PBE gives a tin substitutional on bismuth (Sn$_\text{Bi}$) in a sheet of BiSbSTe$_{2}$ (sublattice concentration 1/4) (remark: doubtful) a substitution energy of 0.37 eV.
r²SCAN predicts that a carbon substitutional on nitrogen (C$_\text{N}$) in WC-type NbN (space group P$\bar{6}$m2, #187) (sublattice concentration 1/18) (remark: doubtful: it includes the strain energy of another functional's geometry) has a substitution energy of 1.82 eV.
PBEsol gives a boron substitutional on silicon (B$_\text{Si}$) in 3C-SiC (sublattice concentration 1/27) (remark: doubtful: it includes the strain energy of another functional's geometry) a substitution energy of 2.47 eV.
PBE predicts that a sulfur substitutional on iodine (S$_\text{I}$) in Sr$_{2}$H$_{3}$I (space group P$\bar{3}$m1, #164) (sublattice concentration 1/4) (remark: doubtful) has a substitution energy of 1.02 eV.
MACE-MPA-0 (machine-learned potential) predicts that a strontium substitutional on barium (Sr$_\text{Ba}$) in BaB$_{6}$ (space group Pm$\bar{3}$m, #221) (sublattice concentration 1/4) has a substitution energy of -0.24 eV.
PBE+D3 predicts that Sb substituting for Te (site 2 of 5) in In7Te10 (space group R32) (1 in 20) (remark: doubtful: it includes the strain energy of another functional's geometry) has a substitution energy of 0.88 eV.
PBEsol predicts that a nitrogen substitutional on carbon (N$_\text{C}$) in ZrC (space group P6$_{3}$/mmc, #194) (sublattice concentration 1/16) (remark: doubtful) has a substitution energy of -2.87 eV.
PBEsol predicts that a selenium substitutional on phosphorus (Se$_\text{P}$) (site 2 of 4) in Al$_{6}$P$_{4}$AsSb (space group Cm, #8) (sublattice concentration 1/12) has a substitution energy of 0.57 eV.
LDA predicts that a tin substitutional on germanium (Sn$_\text{Ge}$) in Y$_{2}$Ti$_{2}$GeSi (space group P4mm, #99) (sublattice concentration 1/4) has a substitution energy of 0.62 eV.
r²SCAN gives Ge substituting for As (site 2 of 2) in Al4PAs3 (space group Pmm2) (1 in 12) (remark: doubtful) a substitution energy of 2.25 eV.
optB88-vdW predicts that a chlorine substitutional on selenium (Cl$_\text{Se}$) (site 4 of 4) in Sn$_{3}$S$_{2}$Se$_{4}$ (space group P3m1, #156) (sublattice concentration 1/16) (remark: doubtful: it includes the strain energy of another functional's geometry) has a substitution energy of -1.07 eV.
r²SCAN predicts that a zinc substitutional on scandium (Zn$_\text{Sc}$) (next to 2 Se and 4 Te) in Ge$_{2}$Sc$_{2}$SeTe$_{4}$ (space group Cm, #8) (sublattice concentration 1/8) has a substitution energy of 3.09 eV.